According to r2SCAN ΔSCF on r2SCAN+rVV10 geometries, an N atom (bonded to 2 H and N, and to Si of the surface; donating an H bond to N) of intact adsorbed N2H4 on amorphous Si3N4 with 4.3 NH2 and 4.3 NH per nm² (coverage 0.86 per nm²) (remark: its lab check passed, but had no case like this; one small patch, and a learned potential made the glass; the surface is metastable, as it has a lower form) has a N 1s core-electron binding energy (CEBE) from the adsorbate-free substrate's vacuum level on a scale anchored to one measured line of 404.92 eV, a N 1s BE shift from the substrate signal of 3.90 eV, a N 1s BE shift from the substrate line (initial-state part only) of 3.03 eV and a final-state relaxation term in BE(N 1s) − BE(substrate N 1s) of 0.87 eV.